Crystal	System	Theory	Remark	¹H isotropic hyperfine parameter a [MHz]	¹H HFCC (smallest-magnitude principal component) [MHz]	Principal value of A(¹H) with the second-largest magnitude [MHz]	¹H A-tensor principal value (largest by absolute value) [MHz]
amorphous InGaZnO4 (cooled at 270 K/ps)	H atom (neighbours Ga at 1.79 Å (which has 5 O), In at 1.97 Å (5 O); nearest O at 2.45 and 2.56 Å) at an O vacancy with one H 3.7 Å away (charge 0; as H on metal; the missing O was bonded to 2 In and 1 Ga; the metals nearest to the vacant site are In at 2.0 Å, Zn at 2.2 Å, Zn at 2.6 Å, Zn at 2.7 Å and Ga at 2.9 Å)	r²SCAN	not checked against measurements; a learned potential made the glass; it may ionize in a larger cell	32	30.2	31.3	34.3
amorphous Ga-Zn oxide (Ga:Zn = 2:1)	H atom (neighbours Ga at 1.58 Å (which has 3 O); nearest O at 2.79 and 2.84 Å) at an O vacancy holding one H (charge 0; as H on metal; the missing O was bonded to 3 Ga; nearest metals Ga at 2.2 Å, Ga at 2.3 Å, Ga at 2.4 Å, Ga at 2.7 Å and Zn at 3.0 Å)	HSE06 on r2SCAN geometries	not checked against measurements; a learned potential made the glass; this form is never the stable one in HSE06	30.2	26.7	28.4	35.5